GaAl6BN8 in P-4m2, tetragonal; PBEsol; static dielectric constant 9.3
Na3LuBrCl5 in P1, triclinic; PBEsol; static dielectric constant 6.8